First-principles data

Calculations on polar orthorhombic hafnium dioxide (No. 29) with DFT-HSE06 yield a computed band-gap energy of 6.08 eV. Experimentally, HfO2 (phase not stated) has a band gap of 5.8 eV (approximate).
With DFT-r2SCAN, we obtain for LuSAG (Lu<sub>3</sub>Sc<sub>2</sub>Al<sub>3</sub>O<sub>12</sub>) a formation energy of -3.67 eV/atom.
With DFT-r2SCAN, we obtain for Sr2Zr7O16 (P-31m) a formation energy of -3.63 eV/atom.
Calculations on Ni<sub>2</sub>Be (No. 139) with DFT-r2SCAN yield a density of 7.57 g/cm3, an energy above the convex hull of competing phases of 30 meV/atom, a cohesive energy E<sub>c</sub> of 4.65 eV/atom and a total DOS at the Fermi energy of 0.52 per eV per atom.
With DFT-r2SCAN, we obtain for GdBiCr<sub>2</sub>O<sub>6</sub>(110) (No. 31) an E<sub>surf</sub> of 1.41 J/m².
Calculations on the (010) surface of Mg2Zn2N2IBr (Pbca) with r2SCAN+rVV10 yield an ionization potential (IP) of 5.62 eV.
Calculations on Tl4PbBi3 (P3m1) with a learned potential, on a structure that the potential relaxed and DFT didn't yield a MLIP-relaxed volume (no DFT relaxation) of 30.07 Å^3/atom, an energy of formation ΔE<sub>f</sub> from a machine-learned interatomic potential at the geometry optimized with that potential rather than DFT of -0.031 eV/atom and a MLIP energy above competing phases (MLIP-relaxed structure, no DFT relaxation) of 7 meV/atom.
Calculations on Ti<sub>2</sub>Ta<sub>2</sub>O<sub>9</sub> (No. 12) with DFT-HSE06 yield a computed band-gap energy of 3.29 eV.
With DFT-r2SCAN, we obtain for LiAg<sub>2</sub>SbS<sub>4</sub> (No. 121) a net magnetic moment μ of 0.00 μB/atom.
With Boltzmann equation in r2SCAN, we obtain for TlPbTa<sub>3</sub>O<sub>7</sub>(TeO<sub>3</sub>)F<sub>2</sub> (No. 19) (temperature: 300) an average lattice thermal conductivity at 300 K from the Boltzmann transport equation with r2SCAN of 0.69 W/m·K, a smallest eigenvalue of the κ<sub>L</sub> tensor at 300 K (r2SCAN-BTE) of 0.62 W/m·K, a κ<sub>ph</sub> anisotropy ratio (max/min, 300 K, r2SCAN-BTE) of 1.22, an average frequency-normalised phonon broadening at 300 K at the r2SCAN level of 5.5 % and a proportion of the phonon thermal conductivity due to interband tunnelling at 300 K in r2SCAN of 76 %.
With DFT-HSE06, we obtain for ordered MgSe<sub>0.5</sub>S<sub>0.5</sub> (No. 115) (temperature: 300) a lattice contribution to the thermal conductivity at 300 K, maximum over all directions (Boltzmann transport, HSE06) of 21.71 W/m·K, a κ<sub>L</sub>,avg (300 K, isotopically pure, BTE, HSE06) of 21.62 W/m·K, a Γ<sub>4ph</sub>/Γ<sub>total</sub> of heat-carrying modes (300 K, BTE, HSE06) of 10.6 %, a phonon mean free path at which the normalized cumulative κ<sub>L</sub> reaches 0.5 (BTE with HSE06, T = 300 K) of 105.8 nm, a lattice thermal conductivity along the a axis at 300 K from the Boltzmann transport equation with HSE06 of 21.71 W/m·K and a b-axis lattice thermal conductivity at 300 K (HSE06, phonon BTE) of 21.71 W/m·K.
With DFT-HSE06, we obtain for NbPO2N2 (I41md) a net magnetic moment μ of 0.00 μB/atom.